DFT results

We ran GGA-PBEsol on ScVSi4 (space group F222, no. 22) and found that its V/N is 14.1 Å³ per atom.